## clean TiN(100) surface, Mo(CO)6 adsorbed on a full inhibitor layer of aniline (bound by aniline → C6H6N* + ½ H2; 4.5 per nm²), less one molecule per cell,, simulation cell cross-section 1.78 nm²
optB88-vdW//r2SCAN+rVV10 results
remark: not checked against measurements; its electronic state is in doubt
energy of molecular adsorption, with negative values meaning bound: -0.75 eV

## amorphous Al₂O₃ with 7.2 OH/nm², H2O adsorbed on a full inhibitor layer of butylphosphonic acid (bound by BuPO3H2 + OH* → PC4H10O3* + H2O; 5.4 per nm²), simulation cell cross-section 1.11 nm²
rev-vdW-DF2//r2SCAN+rVV10 results
remark: r2SCAN+rVV10 missed its lab check on layers' densities and losses; one patch of a glass that a learned potential made; the reference surface relaxed to a lower form; the slab has a lower form
energy of molecular adsorption, with negative values meaning bound: -0.30 eV

## hydroxylated monoclinic ZrO₂(1̄11), with 4.5 bridging OH per nm², carrying the product of O-H* + MoOCl₄ → O-MoOCl₃* + HCl, H2 adsorbed, simulation cell cross-section 1.33 nm²
ωB97M-V//r2SCAN+rVV10 results
remark: not checked against measurements
energy of molecular adsorption, with negative values meaning bound: -0.20 eV

## bare W(110), dichlorobis(cyclopentadienyl)hafnium adsorbed on a full inhibitor layer of aniline (bound by aniline → C6H6N* + ½ H2; 2.7 per nm²), less one molecule per cell,, 1.48 nm² cell
r2SCAN+rVV10 results
remark: not checked against measurements
energy of molecular adsorption, with negative values meaning bound: -1.52 eV

## OH/H-terminated Si₀.₅Ge₀.₅(100) (Si-OH and Ge-H on every dimer, alternating from side to side along the row), HfCl4 adsorbed on a full inhibitor layer of (dimethylamino)trimethylsilane (bound by SiMe3(NMe2) + H* → SiC3H9* + C2H7N; 3.3 per nm²), less one molecule per cell,, simulation cell cross-section 1.22 nm²
rev-vdW-DF2//r2SCAN+rVV10 results
remark: not checked against measurements; one random arrangement of the alloy
energy of molecular adsorption, with negative values meaning bound: -0.88 eV

## (2×1)-O/Mo(110) with 1/2 ML of O at 3-fold sites, tetrakis(dimethylamido)hafnium adsorbed on a full inhibitor layer of butanethiol (bound by BuSH → C4H9S* + ½ H2; 5.0 per nm²), less one molecule per cell,, simulation cell cross-section 1.82 nm²
rev-vdW-DF2//r2SCAN+rVV10 results
remark: not checked against measurements; the reference layer relaxed to a lower form
energy of molecular adsorption, with negative values meaning bound: -0.61 eV

## aminated monoclinic HfO2(001), with 3.8 bridging NH2 and 3.8 bridging OH per nm², MoO2Cl2 adsorbed on a full inhibitor layer of aniline (bound by aniline + NH2* → C6H6N* + NH3; 3.8 per nm²), less one molecule per cell,, 1.06 nm² cell
r2SCAN+rVV10 results
remark: not checked against measurements; the slab has a lower form
energy of molecular adsorption, with negative values meaning bound: -1.58 eV

## bare copper(110), HfCl4 adsorbed on a full inhibitor layer of (dimethylamino)trimethylsilane (bound by SiMe3(NMe2) → SiC5H14N* + ½ H2; 1.9 per nm²), less one molecule per cell,, simulation cell cross-section 1.08 nm²
r2SCAN+rVV10 results
remark: not checked against measurements; the inhibitors move aside, over an unknown barrier
energy of molecular adsorption, with negative values meaning bound: -2.66 eV

## amorphous Si₃N₄ with surface densities of 4.3 NH₂ and 4.3 NH per nm², tetrakis(dimethylamido)hafnium adsorbed on a full inhibitor layer of pinacolborane (bound by HBpin + H* → BC6H12O2* + H2; 1.7 per nm²), less one molecule per cell,, simulation cell cross-section 1.16 nm²
r2SCAN+rVV10 results
remark: not checked against measurements; crowded by its periodic images; one patch of a glass that a learned potential made; the slab has a lower form
energy of molecular adsorption, with negative values meaning bound: -1.30 eV

## wurtzite CoO(0001) with 5.7 bridging OH per nm² (a model of native cobalt oxide), tetrakis(dimethylamido)hafnium adsorbed on a full inhibitor layer of ethanol (bound by EtOH + OH* → C2H5O* + H2O; 5.7 per nm²), simulation cell cross-section 1.40 nm²
r2SCAN+rVV10 results
remark: not checked against measurements
energy of molecular adsorption, with negative values meaning bound: -0.66 eV

## amorphous MoO3 with 4.1 OH per nm² (a model of molybdenum's native oxide), H2 adsorbed on a full inhibitor layer of 3-hexyne (bound by hexyne + H* → C6H11*; 2.7 per nm²), 1.46 nm² cell
optB88-vdW//r2SCAN+rVV10 results
remark: r2SCAN+rVV10 missed its lab check on layers' densities and losses; one patch of a glass that a learned potential made
energy of molecular adsorption, with negative values meaning bound: -0.15 eV

## distorted bare cubic TaN(100) surface, butanal adsorbed, simulation cell cross-section 1.54 nm²
rev-vdW-DF2//r2SCAN+rVV10 results
remark: not checked against measurements; a bond of the adsorbed molecule is much longer than in the gas; its electronic state is in doubt; the ideal slab's distortion is peculiar to this cell
energy of molecular adsorption, with negative values meaning bound: -2.28 eV